Computed values

short-circuited W(110)/Hf0.5Zr0.5O2(001)/W(110) capacitor with a polar Pca2_1 film, 8 cation planes thick, ordered alloy, bcc W strained to fit the film, abrupt single-domain model, polarization counted from cubic fluorite, with Ti in place of the metal of the electrode's first plane at its top interface, at the top electrode by spin-polarized r2SCAN+rVV10 on geometries relaxed without spin (remark: the same calculation in r2SCAN+rVV10 missed its lab check; a band edge is near the Fermi level in r2SCAN+rVV10, so carriers may spill into the film; electrons in the film probably pin an interface's barrier; includes any change in the interface's bonding) → n-type SBH difference between polarization states (away from minus toward the electrode) 0.91 eV
a shorted capacitor of polar (Pca21) Hf0.5Zr0.5O2 (001) between RuAl(110) electrodes, 8 cation planes thick, ordered alloy, CsCl-type RuAl strained to fit the film, abrupt single-domain model, polarization counted from cubic fluorite, with 1/2 N added for each outermost cation at its top interface, at the bottom electrode by spin-polarized r2SCAN+rVV10 on geometries relaxed without spin (remark: the same calculation in r2SCAN+rVV10 missed its lab check; includes any change in the interface's bonding) → n-type SBH difference between polarization states (away from minus toward the electrode) -0.07 eV
a shorted capacitor of polar (Pca21) HfO2 (001) between Pd(111) electrodes, 8 cation planes thick, fcc Pd strained to fit the film, abrupt single-domain model, polarization counted from cubic fluorite by PBEsol on r2SCAN+rVV10 geometries (remark: the same calculation in r2SCAN+rVV10 missed its lab check; the electrode is strained by up to 5.3%; an electrode reconstructed; includes any change in the interface's bonding) → n-type SBH difference between polarization states (away from minus toward the electrode) -0.71 eV
wurtzite-type ZnO(0001) capacitor with C-terminated TaC(111) electrodes at zero bias, 8 cation layers thick, rock-salt TaC strained to match the film, abrupt interfaces, single domain by LDA on r2SCAN+rVV10 geometries (remark: the same calculation in r2SCAN+rVV10 missed its lab check; carriers spilled into the film in r2SCAN+rVV10, so barriers and fields reflect a pinned band edge, not the interface; includes any change in the interface's bonding) → n-type SBH difference between polarization states (away from minus toward the electrode) -1.45 eV